DFT results

Crystal, Symmetry, Case, expt., Theory, Result
CdMg3O4, #221, -, -, DFT-PBE, density 4.725 g/cm³; mean distance to the nearest neighbour 2.221 Å; lattice constant a 4.442 Å; mean distance from the Cd site to its 6 nearest neighbours 2.221 Å
CaO6SrTi2, #107, -, -, DFT-PBE, density 4.321 g/cm³; mean distance to the nearest neighbour 2.020 Å; lattice constant a 5.498 Å; lattice constant c 8.123 Å; mean distance from the Ca site to its 12 nearest neighbours 2.816 Å
As2B3GaN2, #160, -, -, rev-vdW-DF2, density 5.075 g/cm³; mean distance to the nearest neighbour 1.757 Å; lattice constant a 3.196 Å; lattice constant c 31.06 Å; mean distance from the As site to its first shell of neighbours 2.010 Å
Heusler MnNi2Ge, Fm-3m, -3% uniaxial strain along [001], -, DFT-PBEsol, density 8.722 g/cm³; mean distance to the nearest neighbour 2.475 Å; shortest distance from Ge to its first shell of neighbours 2.475 Å; longest distance from Ge to its first shell of neighbours 2.475 Å; mean transverse strain 1.500 %
MgTe2Zn, #6, -, -, DFT-PBE, density 4.500 g/cm³; mean distance to the nearest neighbour 2.718 Å
Cl3K2Na, #164, "P3m1-ordered, unlike-pair fraction 17%", -, DFT-PBE, density 1.974 g/cm³; mean distance to the nearest neighbour 3.062 Å; lattice constant a 4.339 Å; lattice constant c 21.42 Å
AlB3N2Sb2, #160, -, -, DFT-PBEsol, density 5.252 g/cm³; mean distance to the nearest neighbour 1.907 Å; lattice constant a 3.341 Å; lattice constant c 32.48 Å; mean distance from the Sb site to its 4 nearest neighbours 2.181 Å
Cd3SnTe4, #74, -, -, DFT-r2SCAN, density 6.918 g/cm³; mean distance to the nearest neighbour 3.036 Å; lattice constant a 6.138 Å; lattice constant b 6.169 Å; lattice constant c 24.50 Å
InSbSeTe2, C2/m, -, -, PBE+D3(BJ), density 6.535 g/cm³; mean distance to the nearest neighbour 2.927 Å; lattice constant a 19.47 Å; lattice constant b 4.161 Å; lattice constant c 7.218 Å; β of the conventional cell 97.25 °
BiO4Ta, #65, initial symmetry P2/m, BiO4Ta (phase not stated): density 9.149 g/cm³ (from XRD lattice parameters), DFT-PBEsol, density 8.909 g/cm³; mean distance to the nearest neighbour 2.041 Å; lattice constant a 7.198 Å; lattice constant b 7.306 Å; lattice constant c 3.218 Å; shortest distance from Bi to another atom 2.306 Å
FeCoMnNi, P4mm, -, -, DFT-PBE, density 7.968 g/cm³; mean distance to the nearest neighbour 2.475 Å; lattice constant a 2.886 Å; lattice constant c 5.714 Å; mean distance from the Mn site to its 14 nearest neighbours 2.669 Å
CdGa4O8Zn, #216, ε_biax = -3.6% in the (110) plane, -, DFT-PBEsol, density 6.563 g/cm³; mean distance to the nearest neighbour 1.963 Å; shortest distance from Ga to its first shell of neighbours 1.948 Å; longest distance from Ga to its first shell of neighbours 2.041 Å; strain normal to the (110) plane 3.566 %
BiIn, #166, -, -, DFT-PBEsol, density 9.449 g/cm³; mean distance to the nearest neighbour 3.407 Å; lattice constant a 3.447 Å; lattice constant c 16.59 Å; shortest distance from Bi to another atom 3.407 Å
cubic double perovskite Ba2MgO6W, -, ε_biax = -0.8% in the (001) plane, -, DFT-PBEsol, density 7.379 g/cm³; mean distance to the nearest neighbour 2.125 Å; shortest distance from W to its first shell of neighbours 1.928 Å; longest distance from W to its first shell of neighbours 1.937 Å; strain normal to the (001) plane 0.680 %
O8Si2SnTi, #6, -, -, DFT-PBEsol, density 5.098 g/cm³; mean distance to the nearest neighbour 1.845 Å; lattice constant a 4.401 Å; lattice constant b 2.882 Å; lattice constant c 9.008 Å; β of the conventional cell 90.03 °
rock-salt MgSe, Fm-3m, -, "density 4.21 g/cm³ (rock salt), a = 5.45 Å (rock-salt, 298 K)", DFT-PBEsol, density 4.244 g/cm³; mean distance to the nearest neighbour 2.724 Å; lattice constant a 5.447 Å; shortest distance from Mg to another atom 2.724 Å
CLaN, #12, -, -, DFT-r2SCAN, density 5.313 g/cm³; mean distance to the nearest neighbour 1.750 Å; lattice constant a 6.900 Å; lattice constant b 4.082 Å; lattice constant c 7.363 Å; β of the conventional cell 96.19 °
CCr3Mo3N5, #156, -, -, DFT-PBE, density 7.568 g/cm³; mean distance to the nearest neighbour 2.084 Å; lattice constant a 2.973 Å; lattice constant c 15.08 Å; mean distance from the Cr site to its 6 nearest neighbours 2.079 Å
O5ReSn, #38, -, -, DFT-PBEsol, density 6.567 g/cm³; mean distance to the nearest neighbour 1.894 Å; lattice constant a 3.796 Å; lattice constant b 3.819 Å; lattice constant c 13.43 Å; mean distance from the Re site to its 6 nearest neighbours 1.909 Å
AuO2, P42/mnm, -, -, DFT-r2SCAN, density 10.68 g/cm³; mean distance to the nearest neighbour 2.016 Å; lattice constant a 4.578 Å; lattice constant c 3.398 Å; shortest distance from Au to another atom 2.016 Å
Pb2HfTiO6, Fm-3m, +2% biaxial strain in the (001) plane, -, DFT-r2SCAN, density 9.126 g/cm³; mean distance to the nearest neighbour 2.159 Å; shortest distance from Ti to its first shell of neighbours 1.930 Å; longest distance from Ti to its first shell of neighbours 2.010 Å; strain normal to the (001) plane -1.284 %
CoCuFe2, #139, -, -, DFT-PBEsol, density 8.804 g/cm³; mean distance to the nearest neighbour 2.459 Å; lattice constant a 7.137 Å; lattice constant c 6.936 Å
Au3Co3Fe2, #99, -, -, DFT-PBEsol, density 13.77 g/cm³; mean distance to the nearest neighbour 2.510 Å; lattice constant a 3.825 Å; lattice constant c 7.246 Å; mean distance from the Au site to its 12 nearest neighbours 2.755 Å
GeMoSi3V, #38, -, -, DFT-PBEsol, density 6.286 g/cm³; mean distance to the nearest neighbour 2.590 Å; lattice constant a 4.501 Å; lattice constant b 4.516 Å; lattice constant c 7.896 Å; mean distance from the V site to its 10 nearest neighbours 2.610 Å